| compound | symmetry | theory | bulk modulus [GPa] | experiment |
|---|---|---|---|---|
| La2SiZn2 | No. 12 | DFT (r2SCAN) | 51 | - |
| C20H20Cl2CoN4O10 | No. 2 | r2SCAN+rVV10 | 20 | - |
| rock-salt LaTe | No. 225 | r2SCAN+rVV10 | 61 | bulk modulus = 60.6 GPa |
| B2C2Dy | No. 127 | DFT (r2SCAN) | 190 | - |
| Ba4Nb3O10 | No. 139 | DFT (r2SCAN) | 149 | - |
| Li13P4N10Cl3 | Fm-3m | DFT (r2SCAN) | 73 | - |
| BaNbTeO6 | P-31c | DFT (r2SCAN) | 86 | - |
| B3RhTa | No. 63 | DFT (r2SCAN) | 316 | - |
| MgRu4Sc5 | No. 123 | DFT (r2SCAN) | 100 | - |
| MgOY | No. 64 | DFT (r2SCAN) | 58 | - |
| C14H6Cl2CuN2O8 | No. 2 | r2SCAN+rVV10 | 15 | - |
| C8H24As6BiN2RbS12 | No. 148 | r2SCAN+rVV10 | 16 | - |
| BMnO3 | No. 2 | r2SCAN+U | 164 | - |
| Y3Sb5O12 | I-43m | DFT (r2SCAN) | 72 | - |
| Na2SO4 | Cmcm | DFT (r2SCAN) | 49 | Na2SO4 (thenardite, Fddd): bulk modulus = 43.4 GPa (single crystal, 298 K, adiabatic) |
| garnet-type Ca3O12Te2Zn3 | - | DFT (r2SCAN) | 120 | - |
| Ba4CaSe5 | No. 166 | r2SCAN+rVV10 | 43 | - |
| Al2Ca2MgO12Si3 | No. 1 | DFT (r2SCAN) | 134 | - |
| Ir2Se4Zn | No. 227 | DFT (r2SCAN) | 101 | - |
| Sr2Rh3PdAs4 | P-4m2 | DFT (r2SCAN) | 112 | - |
| Rh2Y5Zn | No. 140 | DFT (r2SCAN) | 63 | - |
| Co2Ge2Tm | No. 139 | DFT (r2SCAN) | 117 | - |
| Ag4AuZn5 | No. 123 | DFT (r2SCAN) | 113 | - |
| C8H8OS2 | No. 4 | r2SCAN+rVV10 | 13 | - |
| AsCs3 | No. 185 | r2SCAN+rVV10 | 11 | - |
| Nd2Co(SO4)2(TeO3)2 | P-1 | r2SCAN+U | 46 | - |
| Ca2Cu2Ni | No. 71 | DFT (r2SCAN) | 61 | - |
| Al2La6N | No. 225 | DFT (r2SCAN) | 42 | - |
| BrInO3Te | No. 14 | r2SCAN+rVV10 | 42 | - |
| Co2PdS12Ta4 | No. 12 | r2SCAN+rVV10 | 45 | - |
| KRbS4Sb2 | No. 5 | r2SCAN+rVV10 | 19 | - |
| PtSSe | No. 166 | r2SCAN+rVV10 | 44 | - |